DFT results

Calculations on LiGaAlSnSb in R3m, No. 160 with r2SCAN+rVV10 yield a calculated smallest direct gap of 0.41 eV.

Calculations on Ba$_{4}$ScO$_{4}$ in I4/m, No. 87 with PBEsol yield a G of 27 GPa and a Young's modulus E of 68 GPa.

With r2SCAN, we obtain for Hf$_{4}$Ru$_{7}$As$_{6}$ in Im$\bar{3}$m, No. 229 a K$_{0}$ of 212 GPa.

Calculations on LiZr$_{2}$RhIrCuSn$_{2}$ in R3m, No. 160 (temperature: 600, carriers: holes, doping: 19) with strained cells' stresses (r2SCAN+rVV10) yield a longitudinal modulus used as AMSET input of 224 GPa.

With time-dependent LDA, we obtain for Li2AcAlS4 in I-42m an energy of the dominant peak in the electron energy-loss spectrum from time-dependent DFT of 19.1 eV.

With Boltzmann equation in PET-MAD, on a structure that the potential relaxed and DFT didn't, we obtain for BeCdSi$_{2}$P$_{4}$ in I$\bar{4}$, No. 82 (temperature: 300) an average phonon thermal conductivity at 300 K from Boltzmann transport with an ML potential of 19.55 W m⁻¹ K⁻¹, a highest principal lattice thermal conductivity at 300 K from the Peierls–Boltzmann equation with a machine-learned force field of 20.72 W m⁻¹ K⁻¹, a min. principal κ$_{L}$ (300 K, BTE, MLIP) of 17.23 W m⁻¹ K⁻¹, a κ$_{L}$ anisotropy (max/min) at 300 K from the phonon BTE with an ML potential of 1.20, an isotropic average of κ$_{l}$ at 300 K in the absence of isotopic disorder (MLFF-based Boltzmann transport calculation) of 20.40 W m⁻¹ K⁻¹ and an avg. phonon linewidth/frequency (300 K, BTE, ML potential) of 0.45 %.

Calculations on CoRhSe3 in R-3 with r2SCAN+rVV10 yield an E$_{form}$ of -0.41 eV atom⁻¹.

Calculations on the (101) face of Sc$_{4}$Se$_{3}$S$_{2}$ in C2/m, No. 12 with r2SCAN+rVV10 yield a workfunction of 3.60 eV.

Calculations on Cu5Al9TiS20 in C2/m with r2SCAN yield an atomic volume of 17.4 Å^3/atom.

Calculations on Li$_{2}$NiH$_{2}$ in I4/mmm, No. 139 with a learned potential, on a structure that the potential relaxed and DFT didn't yield a volume after relaxation with a machine-learning interatomic potential instead of DFT of 8.39 Å^3/atom, a MLIP formation energy (MLIP-relaxed structure, no DFT relaxation) of -0.280 eV atom⁻¹ and a MLIP energy above competing phases (MLIP-relaxed structure, no DFT relaxation) of 102 meV atom⁻¹.

With Boltzmann equation in PET-OMat, on a structure that the potential relaxed and DFT didn't, we obtain for MgVO$_{2}$ in P4/mmm, No. 123 (temperature: 300) an average phonon thermal conductivity at 300 K from Boltzmann transport with an ML potential of 26.02 W m⁻¹ K⁻¹, a highest principal lattice thermal conductivity at 300 K from the Peierls–Boltzmann equation with a machine-learned force field of 27.31 W m⁻¹ K⁻¹, a min. principal κ$_{L}$ (300 K, BTE, MLIP) of 23.46 W m⁻¹ K⁻¹, a κ$_{L}$ anisotropy (max/min) at 300 K from the phonon BTE with an ML potential of 1.16, an isotropic average of κ$_{l}$ at 300 K in the absence of isotopic disorder (MLFF-based Boltzmann transport calculation) of 26.74 W m⁻¹ K⁻¹ and an avg. phonon linewidth/frequency (300 K, BTE, ML potential) of 1.15 %.

With r2SCAN, we obtain for BaWO$_{3}$F$_{2}$ in P2$_{1}$, No. 4 an E$_{form}$ of -3.10 eV atom⁻¹.

Calculations on the (10$\bar{1}$1) face of Rh$_{2}$Sn$_{3}$S$_{3}$ in R$\bar{3}$, No. 148 with r2SCAN+rVV10 yield a surface energy of 1.11 J/m².

With r2SCAN, we obtain for ilmenite-type MgSnO$_{3}$ a density of 5.62 g cm⁻³, a formation energy with respect to competing phases of 9 meV atom⁻¹ and an E$_{coh}$ per atom of 5.01 eV atom⁻¹.

With an optimally tuned hybrid (PBE-based), we obtain for W$_{4}$B$_{4}$Se$_{11}$S in P$\bar{3}$m1, No. 164 a SR exact-exchange weight from optimal tuning of 6.8 % and a WF spread Ω for the orbital used to tune the hybrid of 4.16 Å².

With PBEsol, with HSE06's band energies, we obtain for rutile GeO$_{2}$ in P4$_{2}$/mnm, No. 136 (carriers: electrons) an electron mobility along the highest-mobility axis (full matrix elements) of 510 cm²/Vs, a μ$_{e}$ ⊥ c (tetragonal, trigonal or hexagonal) of 360 cm²/Vs, a c-axis electron mobility (tetragonal, trigonal or hexagonal) of 510 cm²/Vs, an electron weighted mobility μ$_{w}$ (mobility × DOS mass^(3/2)) of 60 cm²/Vs, an electron transport lifetime τ$_{tr}$ of 65 fs and a magnitude of the Seebeck coefficient at an electron concentration of 10¹⁸ cm⁻³ in that model of 280 μV/K.

Calculations on TbB$_{2}$C$_{2}$ in P4/mbm, No. 127 with PBEsol yield a phonon-limited resistivity along the most conductive direction at 300 K of 14.35 μΩ-cm, a ρ$_{max}$/ρ$_{min}$ over crystal directions of 1.02, a phonon contribution to the electrical resistivity at 77 K (Ziman formula) of 1.23 μΩ-cm, a phonon-limited (1/ρ)(dρ/dT) at T = 300 K of 0.470 % per K, an electron mean free time in the Drude model at 300 K of 12.2 fs and a Drude plasma frequency ω$_{p}$ from PBEsol of 5.25 eV.

With r2SCAN, we obtain for the (001) face of Nb$_{6}$Mo$_{3}$PtIn$_{2}$ in P4$_{2}$/mmc, No. 131 a workfunction of 4.14 eV.

With r2SCAN, we obtain for Cs$_{2}$GaP in P$\bar{6}$2m, No. 189 a magnetic moment per atom of 0.00 μB per atom.

With PBEsol, we obtain for PbCeTeO$_{6}$ in Pna2$_{1}$, No. 33 an E$_{form}$ of -1.86 eV atom⁻¹.

Calculations on the (310) face of K$_{6}$Mg$_{3}$As$_{4}$S$_{12}$ in I$\bar{4}$3d, No. 220 with r2SCAN (remark: perhaps lowered by a distortion) yield a surface energy of 0.45 J/m².

Calculations on the (101) face of Si$_{2}$C in P4$_{3}$2$_{1}$2, No. 96 with r2SCAN yield a surface energy of 1.50 J/m².

With phonons alone in r2SCAN, at 300 K, we obtain for La$_{2}$RuIrB$_{2}$ in P2$_{1}$, No. 4 a mean free path of conduction electrons at 300 K with the r2SCAN meta-GGA of 2.6 nm.

Calculations on Pd$_{3}$BH in R3c, No. 161 with r2SCAN yield a G of 41 GPa and a Young's modulus E of 113 GPa.